According to r2SCAN on HSE06 geometries, Cu on Si's site in 3C-SiC (space group F-43m) (3C polytype, charge -1, spin 1, about C3v symmetry, nucleus: C with 3 Si at 1.82 Å and 1 Cu at 1.99 Å, 1.99 Å from the atom with the most spin) (remark: in a test radical the isotropic part was over 25% off the all-electron value) has an isotropic ¹³C hyperfine coupling constant of -0.03 MHz and a dipolar ¹³C hyperfine coupling constant T (A∥ = a_iso + 2T) of -0.64 MHz.